With r2SCAN with HSE06 band edges, we obtain for interstitial Cr in zinc-blende CdS in F-43m (in the growth that favours it most, with chemical potentials relative to the elements of -0.35 eV for Cr) (remark: a lower state may be missing; not checked against measurements) a defect formation energy at the valence band maximum (q = +2) of -1.10 eV, a defect formation energy at the valence band maximum (q = +1) of -0.05 eV and an energy of defect formation with the Fermi level at the gap centre of 1.00 eV. With binary-encounter-Bethe (BEB) theory on Hartree-Fock orbitals with an ωB97M-V threshold, we obtain for gaseous PdBr (name: palladium monobromide) (remark: not checked against measurements; its ionization threshold is unsure; Hartree-Fock's electronic state may differ from DFT's) a total ionization cross section at an incident electron energy of 10 eV of 0.284 Å², a total ionization cross section at an incident electron energy of 12 eV of 1.26 Å², a total ionization cross section at an incident electron energy of 15 eV of 2.87 Å², a total ionization cross section at an incident electron energy of 20 eV of 5.27 Å², a total ionization cross section at an incident electron energy of 30 eV of 8.01 Å² and a total ionization cross section at an incident electron energy of 50 eV of 9.87 Å². With HSE06 on r2SCAN geometries, we obtain for an O atom (bonded to 2 In and 1 Zn at 1.86 to 2.09 Å) in low-density non-crystalline InGaZnO$_{4}$ (mass density 5.24 g/cm³) (defect-free, quenched sample 4) (remark: such values missed their lab check; a learned potential made the glass) a ¹⁷O quadrupolar coupling constant C_Q of -5.29 MHz. With r2SCAN on r2SCAN+rVV10 geometries, we obtain for one Ar atom in amorphous Si3N4 (at one cell's bottleneck, in a ring of 7 Si and 7 N atoms, centred 1.15 Å from the nearest atom of the undisturbed glass, closest contact Ar to N 2.51 Å) (remark: not checked against measurements; a learned potential made the glass; bonds of the glass change; a lower path may be missing) an overall permeation barrier along the optimal minimum-energy path (MEP) through the glass, referenced to the isolated gas species of 7.55 eV and an energy barrier for diffusion along the easiest path through the glass (highest point minus lowest-energy site) of 6.10 eV.